DFT results

Task: estimate the r²SCAN+rVV10 result for TiHf8Si7O32 (I-42m, tetragonal).
Answer: volume 10.9 Å³/atom

Task: estimate the DFT (r2SCAN) result for InYb2N (Cmcm, orthorhombic).
Answer: volume 20.2 Å³/atom